Task: estimate the rev-vdW-DF2 result for subsurface N_i in W(110) (most stable subsurface site at depths of 2.15 to 4.3 Å, 1.8 N per nm²).
Answer: maximum displacement of the host atoms 0.48 angstrom and host-lattice strain energy 1.73 eV

Task: estimate the DD-r2SCAN result for a silicon vacancy (V_Si) in alpha-quartz silicon dioxide (spin-polarized, total moment 0 μB at charge state 0 and 1 μB at charge state -1, not the lowest-energy structure but a metastable one at charge state 0) (remark: may be a broken-symmetry spin state; one charge is never the lowest (negative U); other motions may carry the capture; one vibration describes it poorly; the carrier changes its orbital on the way; such barriers missed their lab check, and real ones can be far lower).
Answer: Marcus electron-capture barrier, q = 0 1.31 eV

Q: What does r2SCAN+SOC give for SrHg (Pm-3m, cubic) (relaxed using the r2SCAN functional)?
A: The mean Fermi velocity vF is 7.44 ×10⁵ m/s.

Task: estimate the ωB97M-V/SMD//B3LYP-D4 result for the intermediate in the aqueous oxidation of the Si-Si bond of SiH3-SiH3 (a cluster model of silicon) by H2O2 with F⁻ (3 further explicit waters, etchant at 1 mol/L, its parts already together, multistep oxidation; at this point: adduct).
Answer: Si-Si WBO (bond to leaving group) 0.95, IAO atomic charge at the Si centre 0.51 e, intrinsic atomic orbital (IAO) charge of the departing silicon 0.32 e and WBI(Si–O, new bond) 0.29

Task: estimate the r2SCAN + harmonic transition-state theory result for interstitial hydrogen (H_i) diffusion in Ti2AlN (P6_3/mmc, hexagonal) (along [001], the slowest diffusion direction, tunneling neglected) (remark: not checked against measurements).
Answer: log10 of the diffusion coefficient in m²/s at 100 °C -46.5, log10 of the diffusion coefficient in m²/s at 400 °C -28.0, log10 of the diffusion coefficient in m²/s at 800 °C -19.5, diffusion activation energy Q (from the slope of the Arrhenius plot at 400 °C) 3.06 eV and base-10 logarithm of the Arrhenius prefactor for diffusion in m²/s at 400 °C -5.1

Q: What does LAK with a full core hole on r2SCAN geometries give for an O atom (of a hydroxyl; neighbours Zn at 1.96 Å (which has 4 O), Zn at 2.02 Å (4 O), In at 2.52 Å (5 O); H at 0.963 Å; 0.96 Å from the defect) at interstitial H (charge +1; as a hydroxyl; nearest metals Zn at 2.6 Å, Zn at 2.6 Å and In at 3.1 Å) in InGaZnO4 in a low-density amorphous state at 4.75 g/cm³ (remark: such values missed their lab check; a learned potential made the glass)?
A: The shift in the O K-edge absorption threshold with respect to the same atom without the defect is 2.17 eV and the shift in the center of gravity of the O K-edge absorption relative to the same atom without the defect is 0.59 eV.

Task: estimate the DFT-HSE06 result for Pca2₁ ZrO2 with 12.5% Al on cation sites and compensating vacancies on 3.12% of O sites, dopants filling adjacent cation planes perpendicular to the b axis in turn (σ = 0, Zr28Al4O62 supercell) (remark: not checked against measurements; the polar phase is strongly distorted).
Answer: ε∞ (mean) 4.47

Task: estimate the LAK on r2SCAN geometries result for an O atom (bonded to 2 In and 2 Zn at 2.08 to 2.12 Å) in amorphous In-Zn oxide (In:Zn = 1:3) (defect-free, quenched sample 2) (remark: such values missed their lab check; a learned potential made the glass).
Answer: C_Q (e²qQ/h) of ¹⁷O 3.22 MHz